HSE06 on r2SCAN geometries predicts that an O atom (bonded to 3 In and 1 Ga; 3.48 Å from the defect) at an O vacancy holding one H (charge -1; as H on metal; the missing O was bonded to 1 In, 1 Ga and 2 Zn; nearest metals Zn at 1.9 Å, Zn at 2.1 Å, In at 2.7 Å, Ga at 2.7 Å and Zn at 3.1 Å) in amorphous InGaZnO4 (remark: such values missed their lab check; a learned potential made the glass; metals trap two of the electrons, and in HSE06 such forms are almost never as stable as charge +1) has a ¹⁷O quadrupole coupling C_Q (eQV_zz/h) of 2.43 MHz.